{"formula": "Sc₂ZrTe₄", "sg": "C2/m", "xc": "r²SCAN, quasi-harmonic to first order", "mean linear thermal expansion coefficient at 300 K from r2SCAN [ppm/K]": 11.7, "mean α_L (r²SCAN, 300–1000 K) [ppm/K]": 12.1, "r2SCAN Grüneisen parameter γ at 300 K": 1.268, "r2SCAN thermal pressure coefficient at 300 K [MPa/K]": 1.77}
{"formula": "Ca₃VN₃", "sg": "Cmcm", "xc": "r²SCAN, quasi-harmonic to first order", "mean linear thermal expansion coefficient at 300 K from r2SCAN [ppm/K]": 10.9, "mean α_L (r²SCAN, 300–1000 K) [ppm/K]": 12.1, "r2SCAN Grüneisen parameter γ at 300 K": 1.44, "r2SCAN thermal pressure coefficient at 300 K [MPa/K]": 3.02}
{"formula": "Ca₂Pd₂In", "sg": "C2/c", "xc": "r²SCAN, quasi-harmonic to first order", "mean linear thermal expansion coefficient at 300 K from r2SCAN [ppm/K]": 14.7, "mean α_L (r²SCAN, 300–1000 K) [ppm/K]": 15.2, "r2SCAN Grüneisen parameter γ at 300 K": 1.55, "r2SCAN thermal pressure coefficient at 300 K [MPa/K]": 2.72}
{"formula": "Sr₆Y₂Al₄O₁₅", "sg": "C2", "xc": "r²SCAN, quasi-harmonic to first order", "mean linear thermal expansion coefficient at 300 K from r2SCAN [ppm/K]": 10.3, "mean α_L (r²SCAN, 300–1000 K) [ppm/K]": 11.5, "r2SCAN Grüneisen parameter γ at 300 K": 1.38, "r2SCAN thermal pressure coefficient at 300 K [MPa/K]": 3.10}
{"formula": "Hf₄ZnC₂N", "sg": "R-3m", "xc": "r²SCAN, quasi-harmonic to first order", "mean linear thermal expansion coefficient at 300 K from r2SCAN [ppm/K]": 7.5, "mean α_L (r²SCAN, 300–1000 K) [ppm/K]": 8.5, "r2SCAN Grüneisen parameter γ at 300 K": 1.56, "r2SCAN thermal pressure coefficient at 300 K [MPa/K]": 3.80}
{"formula": "AcAlO₃", "sg": "Pm-3m", "xc": "r²SCAN, quasi-harmonic to first order", "mean linear thermal expansion coefficient at 300 K from r2SCAN [ppm/K]": 9.1, "mean α_L (r²SCAN, 300–1000 K) [ppm/K]": 10.6, "r2SCAN Grüneisen parameter γ at 300 K": 1.97, "r2SCAN thermal pressure coefficient at 300 K [MPa/K]": 5.41}
{"formula": "B₂AsP", "sg": "P-4m2", "xc": "r²SCAN, quasi-harmonic to first order", "mean linear thermal expansion coefficient at 300 K from r2SCAN [ppm/K]": 3.7, "mean α_L (r²SCAN, 300–1000 K) [ppm/K]": 5.5, "r2SCAN Grüneisen parameter γ at 300 K": 0.80, "r2SCAN thermal pressure coefficient at 300 K [MPa/K]": 1.67}
{"formula": "Hf3RhO", "sg": "Cmcm", "xc": "r²SCAN, quasi-harmonic to first order", "mean linear thermal expansion coefficient at 300 K from r2SCAN [ppm/K]": 9.2, "mean α_L (r²SCAN, 300–1000 K) [ppm/K]": 9.8, "r2SCAN Grüneisen parameter γ at 300 K": 2.05, "r2SCAN thermal pressure coefficient at 300 K [MPa/K]": 4.93, "r2SCAN a-axis CTE at 300 K [ppm/K]": 16.2, "r2SCAN b-axis CTE at 300 K [ppm/K]": 10.5}
{"formula": "LaNi₂P₂", "sg": "I4/mmm", "xc": "r²SCAN, quasi-harmonic to first order", "remark": "relaxed again to a c axis 9% longer than its try's", "mean linear thermal expansion coefficient at 300 K from r2SCAN [ppm/K]": 8.3, "mean α_L (r²SCAN, 300–1000 K) [ppm/K]": 9.2, "r2SCAN Grüneisen parameter γ at 300 K": 1.051, "r2SCAN thermal pressure coefficient at 300 K [MPa/K]": 2.52}
{"formula": "HfNb₃C₄", "sg": "R-3m", "xc": "r²SCAN, quasi-harmonic to first order", "mean linear thermal expansion coefficient at 300 K from r2SCAN [ppm/K]": 6.2, "mean α_L (r²SCAN, 300–1000 K) [ppm/K]": 7.4, "r2SCAN Grüneisen parameter γ at 300 K": 2.00, "r2SCAN thermal pressure coefficient at 300 K [MPa/K]": 5.41}
{"formula": "Hf₃BN₂", "sg": "Cmcm", "xc": "r²SCAN, quasi-harmonic to first order", "mean linear thermal expansion coefficient at 300 K from r2SCAN [ppm/K]": 6.1, "mean α_L (r²SCAN, 300–1000 K) [ppm/K]": 7.22, "r2SCAN Grüneisen parameter γ at 300 K": 1.64, "r2SCAN thermal pressure coefficient at 300 K [MPa/K]": 4.47}
{"formula": "Cr₃B₄", "sg": "Immm", "xc": "r²SCAN, quasi-harmonic to first order", "mean linear thermal expansion coefficient at 300 K from r2SCAN [ppm/K]": 6.0, "mean α_L (r²SCAN, 300–1000 K) [ppm/K]": 7.6, "r2SCAN Grüneisen parameter γ at 300 K": 1.09, "r2SCAN thermal pressure coefficient at 300 K [MPa/K]": 3.67, "experimental value": "linear thermal expansion coefficient 11.8 10⁻⁶/K (Ta3B4 type)"}